Computed values

crystal	symmetry	system	theory	remark	result
In3Mg	Pm-3m, cubic	(110) surface, outermost layer 2 In, subsurface MgIn	r²SCAN	-	E_vac − EF 3.99 eV
HfS3Sn	Pnma, orthorhombic	F dopant on a S site (F_{S}), 4c position, (x, y, z) = (0.17, 0.25, 0.49)	r2SCAN+rVV10 with HSE06 band edges	-	donor level (0/1+) above Ev 1.65 eV; donor level (0/1+) below Ec 0.02 eV
Ho5S7	C2/m	neutral S vacancy, site 4i at 0.04 0 0.79, S-rich	r²SCAN	-	formation enthalpy 4.89 eV
PbxCr1−xTe (x = 0.633)	Fm-3m, cubic	random mixed crystal	r2SCAN+rVV10	-	mean first-shell distance R for Pb–Te pairs 3.22 Å; mean first-shell distance R for Cr–Te pairs 2.96 Å
alpha-S3Tb2	-	P dopant on a S site (P_{S}), 4c position, (x, y, z) = (0.12, 0.25, 0.94)	HSE06	4f levels left out	transition level (1-/1+) above Ev 1.20 eV; transition level (1-/1+) below Ec 0.13 eV
CdHgTe2	Pmn21, orthorhombic	Te self-interstitial (Te_{i})	r2SCAN+rVV10 with HSE06 band edges	further charges may be stable	transition level (0/2+) above Ev 0.19 eV; transition level (0/2+) below Ec 0.53 eV
Ca2In	Pnma, orthorhombic	(100) surface, outermost layer Ca, subsurface In and, on the other side, outermost layer Ca, subsurface Ca	r²SCAN	-	averaged surface energy E_surf 0.63 J m-2; tensile surface stress averaged over both faces and all in-plane directions 0.3 N/m
In2Se5	Cc	-	HSE06	-	calculated monolayer bandgap Eg 2.43 eV
IK	-	vacancy-mediated K self-diffusion, rock-salt, q=-1	HSE06	-	1NN hop barrier (d = 5.02 Å) 0.56 eV
AgTeTl	Pnma, orthorhombic	Pb dopant on a Tl site (Pb_{Tl})	r2SCAN+rVV10 with HSE06 band edges	-	donor level (0/1+) above Ev 1.08 eV; donor level (0/1+) below Ec 0.00 eV
DyNaSe2	R-3m, rhombohedral	N dopant on a Se site (N_{Se}), growth conditions giving the lowest defect formation energy	r2SCAN+rVV10 with HSE06 band edges	further charges may be stable	defect formation energy at the valence band maximum (q = +1) 2.34 eV; defect formation energy at the valence band maximum (q = 0) 2.30 eV; defect formation energy at the valence band maximum (q = -1) 2.63 eV
double perovskite O6SbSmSr2	-	(010) surface, outermost layer O, subsurface O and SrO, from the bulk band edges	r²SCAN	4f levels left out	VBM depth below vacuum 6.40 eV
Ba2BiInSe5	Cmc21, orthorhombic	antisite Bi on the In sublattice (Bi_{In}), growth conditions giving the lowest defect formation energy	r2SCAN+rVV10 with HSE06 band edges	further charges may be stable	defect formation energy at the valence band maximum (q = +2) 0.24 eV; defect formation energy at the valence band maximum (q = 0) 0.17 eV
AlPtTm	Pnma, orthorhombic	(001) surface, outermost layer Tm, subsurface Pt	r²SCAN	-	vertical relaxation of surface thulium (negative towards the centre of the slab) -0.09 Å
Rb2NaHoF6	I4/m	O on F's site, site 4e at 0 0 0.26	r2SCAN with HSE06 band edges	-	ZPL position for hole capture by a center of charge -1 4.71 eV; Franck-Condon shift dFC for capture of a hole by a center of charge -1 1.74 eV; avg. phonon energy (h⁺ capture at q = -1) 49 meV; Huang–Rhys factor (lower bound) for hole capture in the -1 charge state 35.5; classical hole capture barrier (q = -1) 1.27 eV; Eem (radiative h⁺ capture, initial charge -1) 2.97 eV
Ta2W	I4/mmm, tetragonal	(101) surface, outermost layer Ta, subsurface W	r²SCAN	-	vertical relaxation of surface tantalum (negative towards the centre of the slab) -0.17 Å
Ag2AlBS4	I-4	Ni on Al's site	r2SCAN with HSE06 band edges	-	donor level (0/1+) above Ev 0.41 eV; donor level (0/1+) below Ec 2.82 eV; acceptor level (1-/0) above Ev 1.16 eV; acceptor level (1-/0) below Ec 2.07 eV; double acceptor level (2-/1-) above Ev 2.62 eV; double acceptor level (2-/1-) below Ec 0.60 eV
RbS2Tb	R-3m, rhombohedral	(0001) surface, outermost layer a half-occupied layer of Rb, subsurface S, from the bulk band edges	r2SCAN+rVV10	4f levels left out	VBM depth below vacuum 1.88 eV
mitscherlichite (K2CuCl4·2H2O)	-	(101) surface, outermost layer H, subsurface Cl, from the bulk band edges	r²SCAN	-	VBM depth below vacuum 5.75 eV
C15H12Br2N2O3	Cc, monoclinic	Cl dopant on an O site (Cl_{O}), 4a position, fractional coordinates 0.22, 0.09, 0.71, equilibrated with the crystal's decomposition phases	r2SCAN+rVV10 with HSE06 band edges	-	defect formation energy at mid-gap 1.64 eV
PtSbTb	F-43m, cubic	Ge dopant on a Sb site (Ge_{Sb}), growth conditions giving the lowest defect formation energy	r2SCAN with HSE06 band edges	-	defect formation energy at the valence band maximum (q = 0) 0.54 eV; defect formation energy at the valence band maximum (q = -1) 0.55 eV
LaOs2Si2	I4/mmm	(101) surface, ending in half a plane of La over Os	r²SCAN	-	E_vac − EF 3.13 eV
Al0.492Pt0.508	Fm-3m	random alloy	r²SCAN	-	enthalpy of mixing -775.1 meV/atom; ΔH_mix/[x(1 − x)] -3.101 eV per shared site; theoretical density 12.44 g/cm³; volume expansion relative to Vegard's rule -3.7 %
Ag2TeSeS2	Cc	(11-1) surface, ending in Ag0.5Se (out of AgSe) over Ag, from the bulk band edges	HSE06	-	CBM depth below vacuum 3.97 eV